Cd₃MnFe₄Ga₄S₁₆ in P4̄2m, no. 111
functional: r²SCAN
remark: the magnetic order is undecided
maximum local moment m_max: 4.05 μ_B
magnetization: 0.09 T
FM stabilisation energy against the most favourable competing order: -460 meV per magnetic atom

Cu3VO6 in P-1
functional: r²SCAN
maximum local moment m_max: 0.64 μ_B
FM stabilisation energy against the most favourable competing order: -34 meV per magnetic atom

MgCo₂Be₈Si in R3m, no. 160
functional: r²SCAN
E_f: -0.16 eV per atom

K₃OsTa₂O₆(BO₃)₂ in Ima2, no. 46
functional: r²SCAN
E_f: -2.48 eV per atom